Calculated properties

ScAl2B5N8 [Cm]
functional: PET-OMat-S (machine-learned potential)
formation enthalpy: -0.89 eV/atom

ordered GaP0.6As0.4 [R3m]
functional: GGA-PBE
formation enthalpy: -0.39 eV/atom

InBiSb2Te6 [Cm]
functional: PET-OMat-S (machine-learned potential)
remark: doubtful: it includes the strain energy of another functional's geometry
formation enthalpy: -0.16 eV/atom

ordered SnS0.5Se0.5 [Pmc21]
functional: rev-vdW-DF2
formation enthalpy: -0.53 eV/atom

InP [P63/mmc]
functional: PET-OMat-S (machine-learned potential)
formation enthalpy: 0.07 eV/atom
experimental value: InP (F-43m): formation enthalpy = -88.7 kJ/mol (298 K)

Bi2O3 [R-3c]
functional: PBE+D3(BJ)
remark: doubtful: it includes the strain energy of another functional's geometry
formation enthalpy: -1.27 eV/atom
experimental value: Bi2O3 (P21/c): formation enthalpy = -577 kJ/mol (298 K)

TiZrP2Cl2 [Pm]
functional: MACE-MPA-0+D3(BJ) (machine-learned potential)
formation enthalpy: -1.07 eV/atom

ordered PtGe0.5Si0.5 [Pmma]
functional: SevenNet-l3i5 (machine-learned potential)
formation enthalpy: -0.46 eV/atom

Ga5In3Te2Se2S4 [P3m1]
functional: PET-OMAD-S+D3(BJ) (machine-learned potential)
formation enthalpy: -0.45 eV/atom

Ga2InAl3As6 [P1]
functional: PBE+D4
remark: doubtful: it includes the strain energy of another functional's geometry
formation enthalpy: -0.31 eV/atom

WMo2Ta2HfC6 [Pm]
functional: PET-OMat-S (machine-learned potential)
formation enthalpy: -0.32 eV/atom

WNb3S5Te3 [Cm]
functional: r²SCAN+D3(BJ)
remark: doubtful: it includes the strain energy of another functional's geometry
formation enthalpy: -0.89 eV/atom

InAl5As6 [Cm]
functional: GGA-PBE
remark: doubtful: it includes the strain energy of another functional's geometry
formation enthalpy: -0.45 eV/atom

RuCoAl [I4mm]
functional: GGA-PBEsol
formation enthalpy: -0.26 eV/atom

Sn4Ag6Cd3Li3 [Cm]
functional: rSCAN
remark: doubtful: it includes the strain energy of another functional's geometry
formation enthalpy: -0.11 eV/atom

SnTiS2Se2 [P3m1]
functional: rSCAN
remark: doubtful: it includes the strain energy of another functional's geometry
formation enthalpy: -0.89 eV/atom

AlSc2N3 [C2/m]
functional: LAK
remark: doubtful: it includes the strain energy of another functional's geometry
formation enthalpy: -1.74 eV/atom

PtHfSe4, 2D sheet
functional: GGA-PBE
formation enthalpy: -0.81 eV/atom

CrTiBr6, 2D sheet
functional: GGA-PBE
remark: doubtful: it includes the strain energy of another functional's geometry
formation enthalpy: -1.12 eV/atom

Zr2HfSe6 [P-31m], 2D sheet, 1-layer
functional: r²SCAN+rVV10
remark: doubtful: it includes the strain energy of another functional's geometry
formation enthalpy: -1.49 eV/atom

Sn2Si2GeC3 [R3m]
functional: r²SCAN
remark: doubtful: it includes the strain energy of another functional's geometry
formation enthalpy: 0.38 eV/atom

LuAgMgB6 [Amm2]
functional: PET-OMAD-S (machine-learned potential)
formation enthalpy: -0.08 eV/atom

SnHf3Se8 [P-3m1]
functional: PET-MAD-S 1.6 (machine-learned potential)
remark: doubtful: it includes the strain energy of another functional's geometry
formation enthalpy: -1.22 eV/atom

ordered Sn0.5Si0.5O2 [I41/amd]
functional: LAK
remark: doubtful: it includes the strain energy of another functional's geometry
formation enthalpy: -2.38 eV/atom